Computed values

[HSE06] α-Ti3C2Si, germanium-for-carbon substitution (Ge(C)), substituted fraction x = 1/16: density of states within about 0.4 eV of the Fermi level = 0.259 states/eV per atom